Calculated properties

When Sn$_2$Ir$_2$La [P4/nmm] is calculated with r2SCAN, the ω$_p$ is 3.71 eV, the r.m.s. Fermi speed is 4.74 ×10⁵ m/s, the figure of merit ρ$_{0λ}$ is 17.9 ×10⁻¹⁶ Ω m², the smallest intraband plasma frequency is 2.19 eV, the largest principal value of ω$_p$ is 4.28 eV and the ρλ product along the best axis is 13.7 ×10⁻¹⁶ Ω m².